When [Sc(C6H4O2)2(H2O)2]- (solvent: water) (distorted octahedral, singlet, ligand bound by 4 phenolic O; ligand, in any protonation state: catecholate) is calculated with ωB97M-V/SMD//B3LYP-D4 with no outer waters, the lowest Wiberg bond order from Sc to the ligand's phenolic O is 0.49, the highest Wiberg bond order from Sc to the ligand's phenolic O is 0.56 and the Sc–O(water) Wiberg bond order is 0.28.